When ZnIn4P4S (R3m) is calculated with r2SCAN+SOC, the valence spin splitting is 0.00 meV and the conduction spin splitting is 0.00 meV.